When trigonal Tl2CaO2 (space group P-3m1) is calculated with r²SCAN+rVV10, the magnetic moment is 0.00 Bohr magnetons per atom.
We ran DFT (PBE) on rhombohedral Na3BiO3 (space group R3m) and found that its formation enthalpy is -1.33 eV per atom.
When orthorhombic mercury(II) bromide iodide (HgIBr) (space group P2_12_12_1) is calculated with r2SCAN meta-GGA, the average volume per atom is 38.9 Å3/atom.
We ran r²SCAN+U on monoclinic CaMoO3 (space group P2_1/c) and found that its maximum on-site magnetic moment is 1.10 μ_B, its net magnetization is 0.00 T and its ferromagnetic stabilization energy relative to the lowest competing magnetic order is -35 meV per magnetic atom.
We ran HSE06 hybrid DFT on BeP2O6 (space group I-42d) and found that its computed band gap Eg is 8.30 eV.
When hexagonal LaRh3Zn2 (space group P6/mmm) is calculated with r2SCAN meta-GGA, the crystal density is 9.30 g cm⁻³, the cohesive energy per atom is 4.46 eV per atom and the DOS at the Fermi level is 0.50 per eV per atom.
We ran r2SCAN meta-GGA on monoclinic CoRuSi2 (space group P2_1) (remark: the magnetic order is undecided) and found that its maximum on-site magnetic moment is 1.05 μ_B, its net magnetization is 0.00 T and its ferromagnetic stabilization energy relative to the lowest competing magnetic order is -1 meV per magnetic atom.
When MgSiAs2 (space group P21) is calculated with r2SCAN meta-GGA, the average volume per atom is 23.5 Å3/atom.